Simulation summary

compound  space group  system  theory  remark  result  experiment
MgZrIr6Si4  P6/mmm  -  PBE  -  volume 16 Å³ per atom  -
InGa2Al3N6  P3m1  -3% uniaxial strain along [0001], other dimensions held  PBEsol  -  energy difference ΔE with respect to the unstrained lattice 12.00 meV per atom; axial stress under uniaxial loading (tensile positive) -10.92 GPa  -
GaAl2As3  P3m1  under uniaxial strain of -1.6% in the [1-100] direction  HSE06@PBE  -  theoretical minimum vertical band gap 1.878 eV  -
α-SnO  P4/nmm  -0.75% biaxial strain in the (001) plane  PBE+D3(BJ)  -  unit-cell parameter a 3.808 Å; c-axis length 4.782 Å; calculated density 6.451 g/cm3; mean nearest-neighbor separation 2.234 Å; minimum distance from O to its nearest neighbors 2.234 Å; distance from oxygen to the furthest atom in its first coordination sphere 2.234 Å  unstrained SnO (P4/nmm): density 6.45 g/cm³ (given as specific gravity); unstrained SnO (tetragonal, P4/nmm): a = 3.802, c = 4.836 Å
La2YAl3O9  P4/mmm  +1.5% biaxial strain in the (001) plane, other dimensions held  r2SCAN  -  mean nearest-neighbor separation 2.041 Å; minimum distance from Y to its nearest neighbors 2.625 Å; distance from yttrium to the furthest atom in its first coordination sphere 2.693 Å  -
InGaNSb  R3m  biaxially strained by +2.4% in the (0001) plane  PBEsol  -  ε⊥ (normal to the (0001) plane) -1.544 %  -
MgCuP  Pnma  biaxially strained by +2% in the (100) plane  LDA  -  lowest zone-centre optic mode frequency (negative when imaginary) 77.10 1/cm  -
Mn2AlSb  P21  +0.8% biaxial strain in the (100) plane  PBE  -  average DOS within approximately ±0.2 eV of the Fermi level 0.531 states/eV per atom; electron spin polarization in an energy window around EF -38.00 %; largest local spin magnetic moment μ_spin 2.381 Bohr magnetons; energy difference ΔE with respect to the unstrained lattice 1.253 meV per atom; mean in-plane stress (negative in compression) 1.543 GPa  -
WMoSi4  P2  +4.5% strain along [100], no Poisson relaxation  r2SCAN  doubtful: the gap is so narrow that the bands may be crossed or inverted  theoretical minimum vertical band gap 0.510 eV  -
NdNi9Au2  R-3m  -  PBE  -  unit-cell parameter a 4.893 Å; c-axis length 23.40 Å  -
InBAs2  P-4m2  -  r2SCAN  -  B0 83 GPa  -
HfSSe  -  sheet, both in-plane lattice constants changed by +0.8%  PBE  -  VBM depth below vacuum 5.9 eV  -